Calculated properties

[PBE0-D3(BJ)/SMD//B3LYP-D4] aqueous hydrolysis of the Si–O bond in the Ti silicate model cluster Si(OH)3-OTi(OH)3 with the assistance of H3PO4, 3 further explicit waters, etchant at 1 mol/L, associative path (remark: this method missed its lab check; includes the metal's uptake of water; the metal may hold too few waters; forms with a further bridge, which can be much lower, were left out): Gibbs free energy of the reactant complex relative to the separated reactants at 25 °C = -0.4 kJ mol⁻¹, relative free energy ΔG of the adduct IM1 at 25 °C (separated reactants taken as zero) = 51.9 kJ mol⁻¹, ΔG of TS2 vs. separated reactants (H transfer, 25 °C) = 78.7 kJ mol⁻¹, ΔG of the second intermediate vs. separated reactants (adduct, 25 °C) = 76.5 kJ mol⁻¹, Gibbs energy ΔG at 25 °C of transition state 3 (silicon–oxygen bond cleavage accompanied by hydrogen transfer) referenced to infinitely separated reactants = 77.4 kJ mol⁻¹, ΔGPC relative to isolated reactants (T = 25 °C) = 17.0 kJ mol⁻¹
[LC-ωPBE-D3(BJ)/SMD//B3LYP-D4] Si–Si backbond cleavage by aqueous OH⁻ at SiF-Si in the H-terminated Si9 dimer cluster model of Si(100), 3 further explicit waters, etchant at 1 mol/L, associative path (remark: this method missed its lab check): Gibbs free energy of the reactant complex relative to the separated reactants at 25 °C = 36.8 kJ mol⁻¹, Gibbs free energy of the first transition state (Si-O bond formation and H transfer) relative to the separated reactants at 25 °C = 43.6 kJ mol⁻¹, relative free energy ΔG of the adduct IM1 at 25 °C (separated reactants taken as zero) = -15.4 kJ mol⁻¹, Gibbs energy change from the separated reactants to transition state 2 (Si–Si bond scission) at 25 °C = 19.0 kJ mol⁻¹, ΔG(IM2) relative to isolated reactants (bond cleaved, new group on central atom, T = 25 °C) = 11.8 kJ mol⁻¹, ΔG‡ for H transfer via TS3 measured from the separated reactants at 25 °C = 13.8 kJ mol⁻¹